{"formula": "amorphous SiO2 with 4.1 OH per nm²", "case": "band of the rock of CH3 bonded to C (mixed with the rock of CH3 bonded to N; one mode per cell) at the reacting site after the step (O)2Hf(NEtMe)2* + H2O → (O)2Hf(NEtMe)(OH)* + HNEtMe (earlier: Hf(NEtMe)4 binds at O-H and loses NEtMe as HNEtMe, then the grafted group loses NEtMe as HNEtMe to another O-H), 1.5 nm² cell", "xc": "PBEsol", "remark": "such values missed their lab check in r2SCAN+rVV10; one small patch, and a learned potential made the glass; the product may have lower forms", "harmonic vibrational frequency [cm⁻¹]": 1057}
{"formula": "hydroxylated monoclinic HfO2(-111), with 2.3 terminal OH and 2.3 bridging OH per nm²", "case": "band of the bend of OH bonded to two Hf (one mode per cell) at the reacting site after the step OH* + MeSO3H → O3SMe* + H2O, 1.3 nm² cell", "xc": "r2SCAN+rVV10", "remark": "such values missed their lab check in r2SCAN+rVV10; the product may have lower forms", "harmonic vibrational frequency [cm⁻¹]": 760, "harmonic frequency with H replaced by D [cm⁻¹]": 583}
{"formula": "H-covered Si(001)-2×1", "case": "band of the bend of SiH bonded to three Si (2 modes per cell) at the reacting site before the step H* + H* → H2(g) (at neighbouring atoms of two dimers in one row (Si-H and Sn-H)), 2.4 nm² cell", "xc": "PBEsol", "intensity-weighted mean harmonic frequency [cm⁻¹]": 581}
{"formula": "amorphous InGaZnO4 with a surface OH density of 6.9 nm⁻²", "case": "band of the Si-H stretch of SiH2 bonded to N and O (the higher in wavenumber of 2 such; one mode per cell) at the reacting site before the step O-H* + O-SiH2(NEt2)* → (O)2SiH2* + HNEt2 (earlier: SiH2(NEt2)2 binds at O-H and loses NEt2 as HNEt2), 1.2 nm² supercell", "xc": "r2SCAN+rVV10", "remark": "such values missed their lab check in r2SCAN+rVV10; one small patch, and a learned potential made the glass", "harmonic vibrational frequency [cm⁻¹]": 2195, "Morse estimate of the anharmonic vibrational wave number [cm⁻¹]": 2117, "harmonic frequency with H replaced by D [cm⁻¹]": 1579}